Task: estimate the r²SCAN+rVV10 result for a surface Si atom (bonded to H and 2 Si, and to Cl of the adsorbate; level with the adsorbate-free surface's top heavy atom) beside reacted GaCl3 (inserted into a surface Si-Si bond) on Si(100)-(2×1):H with H–Si–Si–H dimers (adsorbate coverage of 0.85 per nm²) (remark: other products may be lower).
Answer: silicon–hydrogen bond length 1.49 Å, interatomic distance between bonded Si atoms 2.34 Å and silicon–chlorine bond distance to the adsorbate 2.13 Å